Simulation summary

orthorhombic Al4 In1 Sb5 in Imm2; r2SCAN+rVV10 shifted to the HSE06 gap; refractive index at 589 nm (along a) 3.87; refractive index at 589 nm (along b) 3.90; refractive index at 589 nm (along c) 3.89
Rb3TlZn2F8 in P-3m1; r2SCAN shifted to the HSE06 gap; refractive index at 589 nm (across c) 1.53; refractive index at 589 nm (along c) 1.54